Q: What does PET-OMat-S (machine-learned potential) give for SrMnIrP2 [I-4m2]?
A: The elastic constant C44 is 29.79 GPa, the Poisson's ratio (Hill average) is 0.288, the longitudinal speed of sound in a polycrystal is 4.297 km/s, the transverse speed of sound in a polycrystal is 2.346 km/s and the elastic Debye temperature is 296.6 K.

Task: estimate the Stillinger-Weber (force field) result for Cd₃Hg₂STe₄ [R3m].
Answer: lowest optical phonon at the zone centre (negative if imaginary) 26.75 cm⁻¹

Task: estimate the TPSS result for Nb₂Mo₄IrAl [Pm].
Answer: density of states within about 0.2 eV of the Fermi level 1.146 states/eV per atom

Q: What does MS2 give for Al₂TeSe₄ [I4/m] (pressurized to 1.5 GPa)?
A: The calculated band gap is 1.73 eV.